Simulation summary

formula  space group  case  theory  result  lab value
InMg₂NaSe₄  No. 40  -  r2SCAN  formation energy per atom -1.2 eV/atom  -
zinc aluminum selenide(101) slab  No. 121  14.6 Å film  HSE06  calculated band gap E_g 3.0 eV  bulk ZnAl2Se4 (I-4): band gap = 3.5 eV (single crystal, 298 K)
Pb₂SrO₂Cl₂  No. 12  neutral Li in an interstitial position (Liᵢ), 28-atom cell, from the pure elements  rVV10  E_form -0.5 eV  -
NbTaMgBa₃O₉  No. 156  neutral Ba monovacancy (VBa) (site 2 of 3), 30-atom cell, from the pure elements  r2SCAN  E_form 9.9 eV  -
AgIn3  P-6m2  -  r²SCAN+D3(BJ)  formation energy per atom 0.0 eV/atom  -
Cu₂MgI₄  No. 121  -  HSE06  Hill-averaged shear modulus G_H 9.14 GPa; modulus of elasticity (Hill average) 23.84 GPa; C11 28.91 GPa; C12 18.08 GPa; C13 16.05 GPa; C33 25.54 GPa  -
TaGeSb  -  thin (100)-oriented layer, about 7 Å thick (on the ordered crystal's own axes), with V for the outermost Ta  LDA  average DOS within approximately ±0.2 eV of the Fermi level 0.684 states/eV per atom; spin polarization near the Fermi level 5.98 %; max. atomic spin moment m_s 1.234 μB  -
AlInS₂  No. 12  substitutional I impurity at the S site (IS) (2-fold site), 1 in 16  LDA  average DOS within approximately ±0.4 eV of the Fermi level 0.060 states/eV per atom  -